DFT results

[HSE] Cs2Rb2N9Br (Pn-3): calculated E_g^dir = 5.00 eV
[r2SCAN+rVV10] ZrICl (P2/m): mass per unit volume = 5.40 g/cm³, energy relative to competing phases = 168 meV/atom, E_coh per atom = 4.29 eV per atom, density of states at the Fermi energy = 0.38 per eV per atom
[GGA-PBEsol] VNbNa2O6 (R3): atomic volume = 12.1 Å^3/atom
[a calculation of effective masses (r2SCAN on HSE06's structure, without spin-orbit coupling)] Al2Mg2Se5 (P-3m1): minimum eigenvalue of the hole effective-mass tensor = 1.23 m_0, energy separation between the highest and second-highest valence bands at the VBM k-point = 0.00 eV, minimum interband spacing to the next-higher band over near-edge electron states = 0.22 eV, minimum splitting between the top two valence bands near the VBM = 0.00 eV
[r2SCAN+U] Li5CrF7 (P1): atomic volume = 9.6 Å^3/atom
[r2SCAN+rVV10] BiPO4 (P3221): enthalpy of formation = -2.12 eV per atom [expt.: BiPO4 (monoclinic, P21/c): formation enthalpy = -1173 kJ/mol]
[DD-r2SCANH with spin-orbit coupling] Pb3IBrF4 (I4mm): difference between the lowest direct and fundamental band gaps (E_dir − E_g) in DD-r2SCANH = 0.15 eV
[GGA-PBE] CaLi2Ge2 (I4/mmm): net magnetization = 0.00 μB per atom
[r2SCAN, initial state alone] AgS (R3m), element: S: site-averaged S 2p3/2 BE (initial-state approximation) = 161.77 eV, maximum S 2p3/2 BE difference between sites (initial-state estimate) = 3.81 eV
[r²SCAN] cotunnite-type PbBr2 (Pnma): electron density-of-states effective mass = 2.49 m_0, effective electron mass m_n* in the direction of lowest mass = 0.55 m_0, maximum directional electron effective mass = 1.22 m_0, splitting between the lowest and next conduction bands at the conduction band minimum = 0.05 eV, density of states effective mass of holes m_dh = 7.85 m_0, minimum eigenvalue of the hole effective-mass tensor = 1.31 m_0
[r²SCAN] SnKAsTe (Pca21): enthalpy of formation = -0.58 eV per atom
[r²SCAN] Li2FeO3 (C2/m): atomic volume = 8.2 Å^3/atom